1. bixbyite In2O3, native oxygen interstitial complexed with a gallium-on-indium substitution, charge +1, spin 1/2, on the In site with 6 O at a mean 2.19 Å, about C1 symmetry, nucleus: In with 6 O at 2.09 to 2.23 Å, 3.17 Å from the atom with the most spin: HSE06 hybrid DFT (remark: the isotropic part lacks core polarization) principal ¹¹⁵In hyperfine coupling constant of smallest magnitude -19.3 MHz, ¹¹⁵In A-tensor principal component (middle in magnitude) -21.4 MHz, ¹¹⁵In HFC tensor principal value of greatest magnitude -22.2 MHz
2. indium phosphide (InP), iron-on-indium substitution, charge -1, spin 2, about D2d symmetry, nucleus: In with 4 P at 2.54 to 2.57 Å, 4.13 Å from the atom with the most spin, mean of 8 alike: HSE06 hybrid DFT (remark: the isotropic part lacks core polarization) principal ¹¹⁵In hyperfine coupling constant of smallest magnitude 10.4 MHz, ¹¹⁵In A-tensor principal component (middle in magnitude) 10.6 MHz, ¹¹⁵In HFC tensor principal value of greatest magnitude 12.3 MHz
3. indium gallium zinc oxide (InGaZnO4) (No. 10), tungsten-on-gallium substitution, Ga and Zn ordered in rows, charge +1, spin 1, about Cs symmetry, nucleus: In with 6 O at 2.14 to 2.23 Å, 3.69 Å from the atom with the most spin, mean of 2 alike: HSE06 hybrid DFT (remark: the isotropic part lacks core polarization) principal ¹¹⁵In hyperfine coupling constant of smallest magnitude 73.9 MHz, ¹¹⁵In A-tensor principal component (middle in magnitude) 74.2 MHz, ¹¹⁵In HFC tensor principal value of greatest magnitude 80.0 MHz